Simulation summary

LAK on r2SCAN geometries predicts that an In atom (neighbours O at 2.10, 2.15, 2.15, 2.18 and 2.19 Å; nearest metal Zn at 2.92 Å; 4.38 Å from the defect) at an O vacancy (charge +1; the missing O was bonded to 3 In; nearest metals In at 1.8 Å, In at 2.0 Å, In at 2.2 Å, Zn at 3.2 Å and Zn at 3.4 Å) in low-density amorphous InGaZnO4 (4.75 g/cm³) (remark: a learned potential made the glass; this form is never the stable one in HSE06) has an atomic s spin population ρs in the PAW sphere of 0.004 electrons, an on-site p spin magnetisation within the PAW radius of 0.000 electrons and a d spin density integrated over the atom's PAW sphere of 0.001 electrons.

r2SCAN+rVV10 predicts that the otherwise clean, siloxane-terminated (0001) surface of α-quartz SiO2 at an adsorbed HF coverage of 1.4 nm⁻² (periodic surface cell, 1.44 nm² in area) (remark: a rebuilt layer, which a real surface needn't reach) has a shift of the vacuum level from the unmodified surface, relative to the potential deep in the slab of -0.04 eV.

hybrid DFT (HSE06) gives interstitial Mo in monoclinic HfO2 in P21/c (charge -3, spin 1/2, about C1 symmetry, nucleus: Mo with 4 O at 2.10 to 2.23 Å and 6 Hf at 2.55 to 2.75 Å, part of the defect and with the most spin) (remark: transition-metal guests' couplings missed their lab check; this charge is never the stable one; the orbital term is left out, and may be large) a smallest-magnitude principal value of the ⁹⁵Mo hyperfine tensor of -144 MHz, a ⁹⁵Mo HFC tensor principal component (intermediate in magnitude) of -159 MHz, a largest-magnitude principal value of the ⁹⁵Mo hyperfine tensor of -207 MHz and a core-polarization contribution to the isotropic ⁹⁵Mo hyperfine constant of 5.29 MHz.